Computed values

We ran detailed balance with unit sticking on rev-vdW-DF2 on Mo(N(CH3)2)4 adsorbed on Mo(111) (remark: this method missed its lab check on binding energies) and found that its log10 of the rate constant for desorption in s⁻¹ at 200 °C is -16.0, its log10 of the rate constant for desorption in s⁻¹ at 300 °C is -9.5 and its log10 of the rate constant for desorption in s⁻¹ at 400 °C is -5.0.